DFT results

alpha-cristobalite SiO₂ (101) surface carrying 4.9 × 10¹⁴ single silanols/cm², band of the bend of OH bonded to Si (mixed with the Si-O stretch of OH bonded to Si; motion of the slab's own bonds; the higher in wavenumber of 2 such; one mode per cell) at the reacting site before the step O-HfCl3* + Me2NNH2 → O-HfCl2(NHNMe2)* + HCl (earlier: HfCl4 binds at O-H and loses Cl as HCl), in-plane cell area of 1.6 nm² / r2SCAN+rVV10 (remark: such values missed their lab check in r2SCAN+rVV10) / harmonic frequency ω: 971 cm-1
hydroxylated monoclinic HfO2(-111), with 2.3 terminal OH and 2.3 bridging OH per nm², band of the umbrella of CH3 bonded to C (2 modes per cell) at the reacting site after the step O-H* + GaEt3 → O-GaEt2* + C2H6, 1.3 nm² cell / GGA-PBEsol (remark: such values missed their lab check in r2SCAN+rVV10; the product may have lower forms) / intensity-weighted average harmonic wavenumber: 1332 cm-1
ZnO (zinc(II) oxide), tin–aluminum complex (Sn_Zn–Al_Zn), charge +1, Cs symmetry, local vibrational mode: the 3rd highest of 7 / PBEsol at r2SCAN's lattice (remark: its lab check passed, but had no case like this; the structure may be metastable in r2SCAN) / harmonic frequency ω: 674 cm-1
a-InGaZnO₄ (6.9 OH/nm²), band of the rock of CH3 bonded to C (mixed with the rock of CH2 bonded to C and N; the higher in wavenumber of 2 such; one mode per cell) at the reacting site before the step O-SiH2(NEt2)* + H2O → O-SiH2(OH)* + HNEt2 (earlier: SiH2(NEt2)2 binds at O-H and loses NEt2 as HNEt2), in-plane cell area of 1.2 nm² / GGA-PBEsol (remark: such values missed their lab check in r2SCAN+rVV10; one small patch, and a learned potential made the glass) / harmonic frequency ω: 1085 cm-1
amorphous Si₃N₄ with surface NH₂ (4.3 nm⁻²) and NH (4.3 nm⁻²), band of the rock of NH2 bonded to Si (the higher in wavenumber of 2 such; one mode per cell) at the reacting site before the step N-H* + SiMe3(NMe2) → N-SiMe3* + HNMe2, in-plane cell area of 1.2 nm² / rev-vdW-DF2 (remark: such values missed their lab check in r2SCAN+rVV10; one small patch, and a learned potential made the glass) / harmonic frequency ω: 926 cm-1
uncovered (110) face of molybdenum, band of the umbrella of CH3 bonded to three Mo (mixed with the antisymmetric deformation of CH3 bonded to three Mo; one mode per cell) at the reacting site after the step GaMe3 → GaMe2* + Me*, in-plane cell area of 1.1 nm² / r2SCAN+rVV10 (remark: such values missed their lab check in r2SCAN+rVV10; the product may have lower forms) / harmonic frequency ω: 1243 cm-1 / harmonic frequency ω of the deuterated analog (D for H): 919 cm-1
zinc-blende SiGe (space group F-43m), B on Ge's site next to a vacancy of Si, an ordered alloy, charge +1, C3v symmetry, local vibrational mode: the 3rd highest of 4, in a phonon gap / r2SCAN meta-GGA (remark: its lab check passed, but had no case like this) / harmonic frequency ω: 290 cm-1 / harmonic vibrational frequency (64-site supercell, single k-point): 286 cm-1 / harmonic vibrational frequency with the defect's ¹¹B replaced by ¹⁰B: 294 cm-1
hydrogen-terminated silicon (100)-(2×1) with one hydrogen atom at each end of every dimer, band of the skeletal bend at C bonded to two C and Si (mixed with the skeletal bend at CH bonded to two C; one mode per cell) at the reacting site after the step Si-H* + SiPh(OMe)3 → Si-SiPh(OMe)2* + MeOH, in-plane cell area of 1.2 nm² / GGA-PBEsol (remark: the product may have lower forms) / harmonic frequency ω: 444 cm-1
bare Ir(111), band of the antisymmetric C-H stretch of CH2 bonded to C and Ir (one mode per cell) at the reacting site after the step ZnEt2 → ZnEt* + Et*, 1.0 nm² cell / GGA-PBEsol (remark: such values missed their lab check in r2SCAN+rVV10; the product may have lower forms) / harmonic frequency ω: 2995 cm-1
hexagonal lanthana, nitrogen–aluminum complex (N_O–Al_La), charge +2, at a 4-fold site of O, C1 symmetry, local vibrational mode: the 2nd highest of 5 / HSE06 at r2SCAN's lattice (remark: its lab check passed, but had no case like this) / harmonic frequency ω: 719 cm-1
Ge (germanium), fluorine–nitrogen complex (Fᵢ–N_Ge), at the measured lattice, charge 0, C1 but nearly Cs symmetry, local vibrational mode: the highest of 4, mainly a stretch of Ge-F / HSE06 hybrid DFT (remark: the structure may be metastable in r2SCAN) / harmonic vibrational frequency (64-site supercell, single k-point): 634 cm-1
hydroxyl-covered (0001) face of alpha-Al₂O₃ with 15.3 bridged OH groups/nm², band of the Al-O stretch of OH bonded to two Al (3 modes per cell) at the reacting site after the step O-H* + HfBr4 → O-HfBr3* + HBr, in-plane cell area of 1.4 nm² / rev-vdW-DF2 (remark: such values missed their lab check in r2SCAN+rVV10; the product may have lower forms; less sure, as it couples to atoms that were held) / intensity-weighted average harmonic wavenumber: 686 cm-1
a-Ta₂O₅ (4.7 OH/nm²), band of the bend of OH bonded to Ta (the 3rd highest in wavenumber of 3 such; one mode per cell), in-plane cell area of 1.3 nm² / r2SCAN+rVV10 (remark: such values missed their lab check in r2SCAN+rVV10; one small patch, and a learned potential made the glass; less sure, as it couples to atoms that were held) / harmonic frequency ω: 539 cm-1 / harmonic frequency ω of the deuterated analog (D for H): 415 cm-1
bixbyite In2O3 (space group Ia-3), Al on In's site next to N on O's site, charge +2, C1 symmetry, local vibrational mode: the highest of 3 found about its light atoms, mainly a stretch of O-N / HSE06 at r2SCAN's lattice (remark: its lab check passed, but had no case like this) / harmonic frequency ω: 1118 cm-1
InP (indium(III) phosphide), vacancy–phosphorus complex (V_In–P_In), charge -1, Cs symmetry, local vibrational mode: the 2nd highest of 10 found about its light atoms / RPBE at r2SCAN's lattice (remark: further local modes may be missing) / harmonic vibrational frequency (64-site supercell, single k-point): 365 cm-1
zinc-blende GaAs (space group F-43m), O on As's site, charge +1, C3v symmetry, local vibrational mode: the 2nd highest of 2 / r2SCAN meta-GGA (remark: may lie within the host's longitudinal optical band) / harmonic frequency ω: 290 cm-1 / harmonic vibrational frequency (64-site supercell, single k-point): 293 cm-1
Cu₂O (copper(I) oxide) (space group Pn3̄m), hydrogen–sodium complex (Hᵢ–Na_Cu), charge +1, C1 symmetry, local vibrational mode: the 4th highest of 6, mostly of atoms other than the defect's H, in a phonon gap / r2SCAN meta-GGA (remark: its lab check passed, but had no case like this; the structure may be metastable in r2SCAN) / harmonic frequency ω: 456 cm-1 / harmonic frequency with the defect's H replaced by D: 442 cm-1 / ¹⁸O-labelled mode wavenumber in the harmonic approximation (label replacing one ¹⁶O at 0.98 Å from the H of the defect): 438 cm-1
C (carbon) (space group Fd3̄m), carbon–carbon complex (Cᵢ–Cᵢ), charge -1, C1 symmetry, local vibrational mode: the 3rd highest of 9 found about its light atoms, mainly a stretch of C-C / RPBE at r2SCAN's lattice / harmonic frequency ω: 1720 cm-1
GaN (gallium(III) nitride), phosphorus–germanium complex (P_N–Ge_Ga), charge +1, Cs symmetry, local vibrational mode: the highest of 3, mainly a stretch of Ge-P, in a phonon gap / RPBE at r2SCAN's lattice (remark: its lab check passed, but had no case like this) / harmonic frequency ω: 495 cm-1
bare W(110), band of the C-H stretch of CH bonded to two C and W (mixed with the C-H stretch of CH bonded to two C and two W; 2 modes per cell) at the reacting site after the step RuCp2 → Ru(C5H5)* + C5H5*, 1.1 nm² cell / GGA-PBEsol (remark: such values missed their lab check in r2SCAN+rVV10; the product may have lower forms) / intensity-weighted average harmonic wavenumber: 3087 cm-1
4H-SiC (space group P63mc), Be on C's site, 4H polytype, charge -1, C1 but nearly C3v symmetry, local vibrational mode: the only one, in a phonon gap / r2SCAN meta-GGA (remark: its lab check passed, but had no case like this) / harmonic frequency ω: 673 cm-1
ZnTe (zinc telluride), interstitial hydrogen, charge +1, C3v symmetry, local vibrational mode: the highest of 2, mainly a stretch of Te-H / HSE06 at r2SCAN's lattice / harmonic vibrational frequency (64-site supercell, single k-point): 2041 cm-1
bare Ru(0001), band of the antisymmetric C-H stretch of CH3 bonded to Al and Ru (one mode per cell) at the reacting site after the step AlMe3 → AlMe2* + Me*, 1.0 nm² cell / r2SCAN+rVV10 (remark: such values missed their lab check in r2SCAN+rVV10; the product may have lower forms) / harmonic frequency ω: 3036 cm-1 / Morse-corrected vibrational frequency: 2903 cm-1 / harmonic frequency ω of the deuterated analog (D for H): 2246 cm-1
2H-tungsten diselenide, vacancy–chlorine complex (V_Se–Cl_Se), 2H polytype, at the measured lattice, charge +1, C3v symmetry, local vibrational mode: the only one / GGA-PBEsol (remark: may lie within the host's longitudinal optical band) / harmonic frequency ω: 328 cm-1
α-stannous oxide, hydrogen–hydrogen complex (Hᵢ–Hᵢ), charge 0, C4v symmetry, local vibrational mode: the 3rd highest of 3, mainly a rattling of the whole H2 molecule, 2-fold degenerate / HSE06 at r2SCAN's lattice / harmonic frequency ω: 578 cm-1
2H-WS2 (space group P63/mmc), Ta on W's site next to interstitial H, 2H polytype, at the measured lattice, charge 0, C2v symmetry, local vibrational mode: the 2nd highest of 4 / r2SCAN meta-GGA / harmonic frequency ω: 1600 cm-1 / harmonic frequency with the defect's H replaced by D: 1134 cm-1